{"formula": "CsKCu2C4", "sg": "P4/mmm", "case": "+1.5% biaxial strain in the (001) plane", "xc": "r²SCAN", "mean atomic volume [Å³ per atom]": 26.7}